Simulation summary

1. SnSiNSb (P3m1), under 6 GPa pressure: rev-vdW-DF2 theoretical electronic band gap 0.0 eV
2. Sc2InGa2N5 (R-3m), biaxially strained by +2.25% in the (0001) plane: PBEsol theoretical electronic band gap 0.8 eV
3. CrTiZrN3 (P3m1): RPBE average DOS within approximately ±0.2 eV of the Fermi level 0.399 states/eV per atom, DOS spin polarization near EF 4.08 %, max. atomic spin moment ms 2.037 μB
4. Mn2PdZn (P4/mmm), biaxially strained by +2.4% in the (001) plane: r2SCAN (remark: not the ground state) average DOS within approximately ±0.2 eV of the Fermi level 0.428 states/eV per atom, ⟨vF⟩ 7.014 10⁵ m/s, DOS spin polarization near EF -28.15 %, max. atomic spin moment ms 4.012 μB
5. InGaP2 (P3m1): PBEsol cell length a 3.984 Å, unit cell dimension c 6.590 Å, density 4.518 g/cc, average nearest-neighbour interatomic distance 2.405 Å, smallest first-neighbour distance of indium 2.491 Å, d_max from In to its first coordination shell 2.542 Å
6. FeNiO2 (P4/mmm), biaxially strained by -0.75% in the (001) plane: PBE V/N 10 A^3/atom
7. CrGe2S3 (Immm), -2.4% [001] uniaxial strain: LDA average DOS within approximately ±0.2 eV of the Fermi level 0.259 states/eV per atom, DOS spin polarization near EF 99.72 %, max. atomic spin moment ms 3.935 μB
8. Mo4Se3Te5 (Pm): rev-vdW-DF2 smallest first-neighbour distance of molybdenum 2.544 Å, d_max from Mo to its first coordination shell 2.729 Å
9. FeCoB2 (Pmn21): PBE average DOS within approximately ±0.2 eV of the Fermi level 0.602 states/eV per atom, DOS spin polarization near EF -66.29 %, max. atomic spin moment ms 1.257 μB
10. MoReSe4 (P-6m2): PBE (remark: doubtful: it includes the strain energy of another functional's geometry) ΔEf -0.3 eV per atom
11. WMoO6 (Amm2), at 1.5 GPa: PBE lowest ω_opt(Γ) (< 0 if imaginary) 74.80 cm-1, direction-averaged optical dielectric constant 5.817, static refractive index n(0) averaged over directions 2.412
12. LaYO3 (P3m1), +1.5% biaxial strain in the (10-10) plane: PBE V/N 15 A^3/atom
13. Si5GeN8 (Pm), -2.4% [010] uniaxial strain: PBEsol cell length a 7.715 Å, b 2.868 Å, unit cell dimension c 7.738 Å, density 3.634 g/cc, average nearest-neighbour interatomic distance 1.733 Å, smallest first-neighbour distance of nitrogen 1.717 Å
14. BaCaTi2O6 (Fm-3m): r²SCAN+SOC (remark: doubtful: the result may have an error that comes from the set-up or the analysis) hole effective mass mh* harmonically averaged over directions 1.203 m₀
15. CuAlTe2, atomically thin sheet, +3% in-plane uniaxial strain perpendicular to the shortest lattice vector: optB88-vdW electron effective mass 0.20 m₀
16. SnSi4C5 (P3m1): LDA hole effective mass mh* harmonically averaged over directions 0.606 m₀